Computed values

Hf0.5Zr0.5O2 in the orthorhombic Pbcn structure with 3.12% Gd and 3.12% Ta substitution on the cation sublattice, fully relaxed Hf15Zr15GdTaO64 supercell, one special quasi-random structure; DFT-PBEsol (remark: not checked against measurements); min(apc, bpc, cpc) 4.956 angstrom; middle pseudocubic lattice parameter 5.202 angstrom; pseudocubic long-axis length 5.696 angstrom
zinc-blende aluminium antimonide, interstitial silicon atom (Si_i), chemical potentials referenced to the elemental phases; rev-vdW-DF2 with HSE06 band edges (remark: a lower state may be missing; not checked against measurements); defect formation energy with EF halfway between the VBM and CBM 3.02 eV; stable charge state q at midgap EF 1 e
4H-carborundum, interstitial iridium atom (Ir_i), net magnetization 0 μB (q = +3), 1 μB (q = +2); HSE06 + one-dimensional multiphonon theory (remark: one charge is never the lowest (negative U); the carrier changes its orbital on the way; from an extrapolated curve; other routes probably dominate; depends on where the coupling is taken; such values missed their lab check badly, and real capture can be far faster); direct MPE electron capture cross section at 300 K (initial charge +3) 5.3e-21 cm²; direct MPE electron capture cross section at 150 K (initial charge +3) 4.3e-21 cm²; direct MPE electron capture cross section at 450 K (initial charge +3) 1.3e-20 cm²; electron capture coefficient Cn at 300 K by direct multiphonon capture, initial charge state +3 1e-13 cm³/s; Ea of the electron capture cross section around 300 K, defect initially in charge state +3 0.04 eV
CdI2-type hafnium disulphide, sulfur-site tin (Sn_S); DD-RSH-CAM; dNN(Sn–Hf) at q = -1 2.90 angstrom; distance of the Sn atom from the lattice site, charge -1 0.60 angstrom; dNN(Sn–Hf) at q = -2 2.83 angstrom; distance of the Sn atom from the lattice site, charge -2 0.57 angstrom
the gas-phase dissociation RhBr2⁻ → RhBr⁻ + Br; ωB97M-V//ωB97X-D3(BJ) (remark: not checked against measurements); D(0 K) 4.34 eV
bare TiN(100), reaction [C5H7O2]* + Mo(C6H6)2 → [C5H7O2]Mo(C6H6)* + C6H6 at a full inhibitor layer of acetylacetone (enol) (bound by Hacac → C5H7O2* + ½ H2; 3.4 per nm²), less one molecule per cell,, 1.78 nm² cell, gas at 10 Pa; transition-state theory on optB88-vdW//r2SCAN+rVV10 (remark: not checked against measurements; a structure isn't fully relaxed; from a constrained structure, not a true saddle; the top may be a constrained point on the way into the layer; with estimated vibrations); log10 of the reactive sticking coefficient at 250 °C -14.1
single Ta dopant replacing a host atom 4.2 Å under the Ru(0001) surface; r2SCAN+rVV10 on rescaled rev-vdW-DF2 geometries (remark: the same calculation in rev-vdW-DF2 missed its lab check on pure metals); substitution energy of Ta for Ru relative to bulk Ta and bulk Ru -0.68 eV
I in place of one Zr atom 4.6 Å below the Si-terminated ZrSi2(021) surface, axes c < a < b, I relaxes off the site; r2SCAN+rVV10 on rescaled rev-vdW-DF2 geometries (remark: the same calculation in rev-vdW-DF2 missed its lab check on pure metals; a host atom moved far off its site); formation energy of substitutional I on the Zr site relative to HI(g) − 1/2 H2(g) and Zr(s) 6.02 eV
amorphous In-Ga-Zn oxide (In:Ga:Zn = 3:2:1), O atom (neighbours Ga at 1.83 Å (which has 4 O), In at 2.07 Å (5 O), In at 2.17 Å (6 O)), defect-free, quenched sample 1; r2SCAN ΔSCF (remark: not checked against measurements; a learned potential made the glass); ΔBE(O 1s) relative to the O mean in the defect-free film 0.24 eV
rutile germanium oxide, oxygen vacancy defect (Vac_O), charge +1, spin 1/2, about C2v symmetry, nucleus: O with 3 Ge at 1.86 to 1.95 Å, 1.86 Å from the atom with the most spin; DFT-HSE06 (remark: this charge is never the stable one); isotropic hyperfine interaction with the oxygen-17 nucleus -146 MHz; anisotropic ¹⁷O hyperfine coupling constant b (A∥ = a + 2b) -14.5 MHz; e²qQ/h for ¹⁷O 9.09 MHz; asymmetry parameter η 0.03; Voronoi spin population of the atom 0.098 electrons; site-projected net spin of s character (PAW sphere) 0.016 electrons
a-InGaZnO4 (cooling rate 270 K/ps), O atom (neighbours Ga at 1.80 Å (which has 4 O), Ga at 1.91 Å (5 O), In at 2.18 Å (5 O); 1.93 Å from the defect) at an O vacancy (charge +2; the missing O was bonded to 1 In, 2 Ga and 1 Zn; nearest metals Ga at 2.1 Å, In at 2.2 Å, Ga at 2.3 Å, Zn at 2.4 Å and Ga at 3.6 Å); LAK ΔSCF on r2SCAN geometries (remark: not checked against measurements; a learned potential made the glass; without the cell's charged background, about 0.2 eV higher per unit of positive charge); ΔBE(O 1s) relative to the O mean in the defect-free film 1.07 eV
Pca2₁ Hf0.5Zr0.5O2 with 6.25% Te on the cation sites, fully relaxed Hf15Zr15Te2O64 supercell, one special quasi-random structure; DFT-r2SCAN (remark: not checked against measurements); theoretical bandgap energy (counting any defect levels) 3.68 eV
alpha-Al2O3 (R-3c), Br on O's site, net spin 1 μB at charge +2 and 0 μB at charge +1, in a metastable form at charge +1; DFT-HSE06 (remark: one charge is never the lowest (negative U)); (+2/+1) CTL above the VBM 1.04 eV; (+2/+1) CTL below the CBM 7.07 eV
SiF4 on chlorinated rutile TiO2(110) (2.6 terminal Cl and 2.6 bridging Cl per nm²), coverage 0.87 per nm², reacted: split into SiF3 (on O) and F (on Ti), 1 Si-F bond opened; r2SCAN+rVV10 (remark: not checked against measurements; depends on the slab's thickness; other products may be lower); energy change on reactive adsorption of the gas-phase molecule (negative if exothermic) -0.82 eV
wurtzite aluminium nitride (P63mc, #186), carbon-silicon pair (C_N–Si_Al), minimum-energy configuration at every charge state; DFT-r2SCAN (remark: not checked against measurements); defect relaxation volume for q = 0 0.2 Å^3; biaxial strain coefficient of the formation energy, (001) plane, tensile strain positive, charge state q = 0 -1 meV/%; rate of change of the formation energy with uniaxial-stress tensile strain along [100], q = 0, lowest value over orientations -3 meV/%; dE_f/dε for uniaxial stress ∥ [100] (ε > 0 in tension, q = 0, max. over orientations) 6 meV/%
Ru substituting for Zr in amorphous Ni50Zr50, averaged over sites; PBEsol on r2SCAN geometries (remark: not checked against measurements; a learned potential made the glass; only 1 site gave a value; sites were chosen for an easy hop of the host's atom); vacancy binding energy, Eb, with a neighbouring Zr vacancy (positive if attractive) -0.20 eV; vacancy exchange barrier with a neighboring Zr vacancy 0.91 eV
C solute at the bcc Mo Σ13 (510)[001] STGB, 1.32 solute atoms/nm²; RPBE (remark: the same calculation in r2SCAN missed its lab check); solute segregation energy from its most stable site in bulk Mo to the most favourable segregation site (negative for exothermic segregation) -2.36 eV
alpha-quartz silicon dioxide (P3221, #154), silicon-site bismuth (Bi_Si), charge state +1; DFT-r2SCAN (remark: such values missed their lab check; the frozen core may make Si's shifts 10 to 20% too large); Si 2p BE(defective) − BE(pristine), initial state only, 3-atom mean for the lower-valued of 2 kinds of site at 3.3 Å from the defect centre 1.00 eV; initial-state ΔEB(Si 2p) w.r.t. perfect crystal (one atom at r = 3.3 Å from defect center, higher-valued of 2 site types at this r) 1.06 eV
amorphous 2:2:1 indium-gallium-zinc oxide, In atom (bonded to 6 O; 2.68 Å from the defect) at interstitial H (charge +1; as a hydroxyl; nearest metals In at 2.6 Å, Ga at 2.6 Å, In at 2.7 Å, Ga at 2.7 Å and Ga at 3.0 Å); DFT-r2SCAN (remark: not checked against measurements; a learned potential made the glass; without the cell's charged background, about 0.2 eV higher per unit of positive charge; with the core hole its sign may differ); initial-state ΔBE(In 1s) vs. the In mean in the defect-free film 0.51 eV; In 1s binding energy shift without final-state effects, relative to the same atom in the absence of the defect 0.33 eV
elementary step *Al(N(CH3)2)3Cl → *Al(N(CH3)2)3 + *Cl over the Al-terminated Al3Ta (110) facet; harmonic transition-state theory on RPBE//rev-vdW-DF2; log10 of the forward rate coefficient in s⁻¹ at 200 °C 8.8; log10 of the forward rate coefficient in s⁻¹ at 300 °C 9.7; log10 of the forward rate coefficient in s⁻¹ at 400 °C 10.4; log10 kb (s⁻¹ per site, unit coverages) at 300 °C 3.6
free pair of neutral iridium and mercury atoms, lowest state found, impact parameter b = 0, vs. Ecm; scalar-relativistic LDA (remark: not checked against measurements); internuclear separation at closest approach for E = 300 eV 1.030 angstrom; internuclear separation at closest approach for E = 1000 eV 0.787 angstrom; internuclear separation at closest approach for E = 3000 eV 0.594 angstrom
CsCl-type osmium monosilicide, r2SCAN-relaxed structure; DFT-PBEsol; mean Fermi velocity vF 12.1 ×10⁵ m/s
ZrO2 in the tetragonal P42/nmc phase with 6.25% lanthanum and 6.25% tantalum substitution on the cation sublattice, film constrained in plane to the (001) net of the polar phase, biaxially strained by -2%, own lowest-energy orientation, alloy modeled by one Zr28La2Ta2O64 SQS; r2SCAN+rVV10; volume per cation 33.92 Å^3; average biaxial film stress σf (compressive negative) -3.4 GPa
electron-impact cracking of IrCl3Br gas to IrCl2Br⁺ + Cl + 2e⁻; CCSD(T)//ωB97X-D3(BJ) (remark: not checked against measurements; a ground state's spin is unsure); thermochemical threshold Eth(0 K) 11.58 eV